Compound; Case; Functional; Remark; Arrhenius activation energy at 250 °C, relative to the adsorbed state [eV]; Base-10 logarithm of the unimolecular rate constant from the adsorbed state in s⁻¹ at 250 °C; log10 of the reverse rate constant in s⁻¹ at 250 °C; log10 of the reaction probability per surface collision at 250 °C
amorphous SiO2 with 4.1 OH per nm²; "reaction [C3H8Si]H* + RuO4 → [C3H8Si]ORuO2(OH)* at a full inhibitor layer of (dimethylamino)trimethylsilane (bound by SiMe3(NMe2) + H* → SiC3H9* + C2H7N; 2.8 per nm²), less one molecule per cell,, 1.45 nm² cell, gas at 10 Pa"; transition-state theory on HSE06-D3(BJ)//r2SCAN+rVV10; "not checked against measurements; one patch of a glass that a learned potential made; the slab has a lower form; with estimated vibrations"; 1.22; -0.1; -8.5; -11.6